DFT results

rhombohedral Ag3AsS3 (R3c, rhombohedral) was studied in r2SCAN shifted to the HSE06 gap, where its theoretical absorption onset relative to the band gap equals 0.67 eV, its optical absorption edge at 10 μm⁻¹ (direct transitions only) equals 3.02 eV, its 589 nm absorption coefficient due to k-conserving transitions equals 0.00 per μm and its limiting efficiency of a 0.5-micrometre-thick solar cell based on the direct absorption spectrum equals 7.4 %.
orthorhombic La2AuGaTe5 (Cmc21, orthorhombic) was studied in r2SCAN+rVV10 shifted to the HSE06 gap, where its theoretical absorption onset relative to the band gap equals 0.10 eV, its optical absorption edge at 10 μm⁻¹ (direct transitions only) equals 1.67 eV, its 589 nm absorption coefficient due to k-conserving transitions equals 23 per μm and its limiting efficiency of a 0.5-micrometre-thick solar cell based on the direct absorption spectrum equals 11.3 %.
LiAg5F6 (C2/m) was studied in r2SCAN shifted to the HSE06 gap, where its theoretical absorption onset relative to the band gap equals 1.16 eV, its optical absorption edge at 10 μm⁻¹ (direct transitions only) equals 3.55 eV, its 589 nm absorption coefficient due to k-conserving transitions equals 0.34 per μm and its limiting efficiency of a 0.5-micrometre-thick solar cell based on the direct absorption spectrum equals 9.5 %.
Within r2SCAN shifted to the HSE06 gap, orthorhombic TlGd2CuS4 (Cmcm, orthorhombic) is found to have a theoretical absorption onset relative to the band gap of 1.02 eV, an optical absorption edge at 10 μm⁻¹ (direct transitions only) of 3.24 eV, a 589 nm absorption coefficient due to k-conserving transitions of 0.00 per μm and a limiting efficiency of a 0.5-micrometre-thick solar cell based on the direct absorption spectrum of 9.7 %.
monoclinic Na3ScPu2Te6 (C2/m, monoclinic) was studied in r2SCAN+rVV10 shifted to the HSE06 gap, where its theoretical absorption onset relative to the band gap equals 0.45 eV, its optical absorption edge at 10 μm⁻¹ (direct transitions only) equals 2.84 eV, its 589 nm absorption coefficient due to k-conserving transitions equals 0.77 per μm and its limiting efficiency of a 0.5-micrometre-thick solar cell based on the direct absorption spectrum equals 16.0 %.
Ag2S (P4/nmm) was studied in r2SCAN+rVV10 shifted to the HSE06 gap, where its theoretical absorption onset relative to the band gap equals 1.22 eV, its optical absorption edge at 10 μm⁻¹ (direct transitions only) equals 2.37 eV, its 589 nm absorption coefficient due to k-conserving transitions equals 2.5 per μm and its limiting efficiency of a 0.5-micrometre-thick solar cell based on the direct absorption spectrum equals 6.4 %.
NaBeSb (P63/mmc) was studied in r2SCAN shifted to the HSE06 gap, where its theoretical absorption onset relative to the band gap equals 0.65 eV, its optical absorption edge at 10 μm⁻¹ (direct transitions only) equals 2.16 eV, its 589 nm absorption coefficient due to k-conserving transitions equals 0.00 per μm and its limiting efficiency of a 0.5-micrometre-thick solar cell based on the direct absorption spectrum equals 12.8 %.
orthorhombic ScInTe3 (Cmc21, orthorhombic) was studied in r2SCAN+rVV10 shifted to the HSE06 gap, where its theoretical absorption onset relative to the band gap equals 0.53 eV, its optical absorption edge at 10 μm⁻¹ (direct transitions only) equals 2.12 eV, its 589 nm absorption coefficient due to k-conserving transitions equals 9.8 per μm and its limiting efficiency of a 0.5-micrometre-thick solar cell based on the direct absorption spectrum equals 19.6 %.
rhombohedral Na4MgU3N8 (R-3m, rhombohedral) was studied in r2SCAN shifted to the HSE06 gap + SOC, where its theoretical absorption onset relative to the band gap equals 0.44 eV, its optical absorption edge at 10 μm⁻¹ (direct transitions only) equals 2.93 eV, its 589 nm absorption coefficient due to k-conserving transitions equals 0.00 per μm and its limiting efficiency of a 0.5-micrometre-thick solar cell based on the direct absorption spectrum equals 8.6 %.
orthorhombic RbNa2Ge2Br7 (Imm2, orthorhombic) was studied in r2SCAN+rVV10 shifted to the HSE06 gap, where its theoretical absorption onset relative to the band gap equals 0.00 eV, its optical absorption edge at 10 μm⁻¹ (direct transitions only) equals 2.54 eV and its limiting efficiency of a 0.5-micrometre-thick solar cell based on the direct absorption spectrum equals 25.2 %.
Within r2SCAN+rVV10 shifted to the HSE06 gap, Ra3As2S8 (P-3m1) is found to have a theoretical absorption onset relative to the band gap of 0.43 eV, an optical absorption edge at 10 μm⁻¹ (direct transitions only) of 4.02 eV, a 589 nm absorption coefficient due to k-conserving transitions of 0.00 per μm and a limiting efficiency of a 0.5-micrometre-thick solar cell based on the direct absorption spectrum of 6.5 %.
Within r2SCAN+rVV10 shifted to the HSE06 gap, VSe2 (Cmce) is found to have a theoretical absorption onset relative to the band gap of 0.21 eV, an optical absorption edge at 10 μm⁻¹ (direct transitions only) of 1.48 eV, a 589 nm absorption coefficient due to k-conserving transitions of 38 per μm and a limiting efficiency of a 0.5-micrometre-thick solar cell based on the direct absorption spectrum of 20.3 %.
orthorhombic Sr2ZnBiAs (Cmc21, orthorhombic) was studied in r2SCAN+rVV10 shifted to the HSE06 gap, where its theoretical absorption onset relative to the band gap equals 0.88 eV, its optical absorption edge at 10 μm⁻¹ (direct transitions only) equals 1.92 eV, its 589 nm absorption coefficient due to k-conserving transitions equals 16 per μm and its limiting efficiency of a 0.5-micrometre-thick solar cell based on the direct absorption spectrum equals 10.5 %.
RaSr2Te3 (P-3m1) was studied in r2SCAN+rVV10 shifted to the HSE06 gap, where its theoretical absorption onset relative to the band gap equals 0.61 eV, its optical absorption edge at 10 μm⁻¹ (direct transitions only) equals 3.17 eV, its 589 nm absorption coefficient due to k-conserving transitions equals 0.00 per μm and its limiting efficiency of a 0.5-micrometre-thick solar cell based on the direct absorption spectrum equals 3.4 %.
Within r2SCAN shifted to the HSE06 gap, tetragonal GaP (P42/mnm, tetragonal) is found to have a theoretical absorption onset relative to the band gap of 0.85 eV, an optical absorption edge at 10 μm⁻¹ (direct transitions only) of 3.46 eV, a 589 nm absorption coefficient due to k-conserving transitions of 0.064 per μm and a limiting efficiency of a 0.5-micrometre-thick solar cell based on the direct absorption spectrum of 7.7 %.
Within r2SCAN+U+rVV10 shifted to the HSE06 gap, triclinic KTl2TiBr6 (P-1, triclinic) is found to have a theoretical absorption onset relative to the band gap of 1.15 eV, an optical absorption edge at 10 μm⁻¹ (direct transitions only) of 3.77 eV, a 589 nm absorption coefficient due to k-conserving transitions of 0.00 per μm and a limiting efficiency of a 0.5-micrometre-thick solar cell based on the direct absorption spectrum of 2.7 %.
tetragonal LiCm5S8 (I-4, tetragonal) was studied in r2SCAN shifted to the HSE06 gap, where its theoretical absorption onset relative to the band gap equals 0.36 eV, its optical absorption edge at 10 μm⁻¹ (direct transitions only) equals 3.23 eV, its 589 nm absorption coefficient due to k-conserving transitions equals 0.00 per μm and its limiting efficiency of a 0.5-micrometre-thick solar cell based on the direct absorption spectrum equals 8.0 %.
Within r2SCAN+rVV10 shifted to the HSE06 gap, monoclinic AsSe2 (P21, monoclinic) is found to have a theoretical absorption onset relative to the band gap of 0.10 eV, an optical absorption edge at 10 μm⁻¹ (direct transitions only) of 2.20 eV, a 589 nm absorption coefficient due to k-conserving transitions of 6.9 per μm and a limiting efficiency of a 0.5-micrometre-thick solar cell based on the direct absorption spectrum of 28.4 %.
Within r2SCAN+U shifted to the HSE06 gap, tetragonal Mg14CoVO16 (P4/mmm, tetragonal) is found to have a theoretical absorption onset relative to the band gap of 0.03 eV, an optical absorption edge at 10 μm⁻¹ (direct transitions only) of 5.63 eV, a 589 nm absorption coefficient due to k-conserving transitions of 0.00 per μm and a limiting efficiency of a 0.5-micrometre-thick solar cell based on the direct absorption spectrum of 1.8 %.
triclinic Zn2InF8 (P-1, triclinic) was studied in r2SCAN+rVV10 shifted to the HSE06 gap, where its theoretical absorption onset relative to the band gap equals 0.01 eV, its optical absorption edge at 10 μm⁻¹ (direct transitions only) equals 0.76 eV, its 589 nm absorption coefficient due to k-conserving transitions equals 17 per μm and its limiting efficiency of a 0.5-micrometre-thick solar cell based on the direct absorption spectrum equals 23.8 %.
Within r2SCAN shifted to the HSE06 gap, orthorhombic Ba2Np2O7 (Imma, orthorhombic) is found to have a theoretical absorption onset relative to the band gap of 0.25 eV, an optical absorption edge at 10 μm⁻¹ (direct transitions only) of 3.06 eV, a 589 nm absorption coefficient due to k-conserving transitions of 0.00 per μm and a limiting efficiency of a 0.5-micrometre-thick solar cell based on the direct absorption spectrum of 7.7 %.
monoclinic Cs2PbZn2Te4 (C2/m, monoclinic) was studied in r2SCAN+rVV10 shifted to the HSE06 gap, where its theoretical absorption onset relative to the band gap equals 0.78 eV, its optical absorption edge at 10 μm⁻¹ (direct transitions only) equals 3.03 eV, its 589 nm absorption coefficient due to k-conserving transitions equals 0.64 per μm and its limiting efficiency of a 0.5-micrometre-thick solar cell based on the direct absorption spectrum equals 13.1 %.
triclinic K2TlRuCl6 (P-1, triclinic) was studied in r2SCAN+rVV10 shifted to the HSE06 gap, where its theoretical absorption onset relative to the band gap equals 0.17 eV, its optical absorption edge at 10 μm⁻¹ (direct transitions only) equals 3.09 eV, its 589 nm absorption coefficient due to k-conserving transitions equals 0.89 per μm and its limiting efficiency of a 0.5-micrometre-thick solar cell based on the direct absorption spectrum equals 11.2 %.
PrGdCl3 (C2/m) was studied in r2SCAN+rVV10 shifted to the HSE06 gap (remark: 4f levels left out), where its theoretical absorption onset relative to the band gap equals 0.02 eV, its optical absorption edge at 10 μm⁻¹ (direct transitions only) equals 1.42 eV, its 589 nm absorption coefficient due to k-conserving transitions equals 25 per μm and its limiting efficiency of a 0.5-micrometre-thick solar cell based on the direct absorption spectrum equals 32.2 %.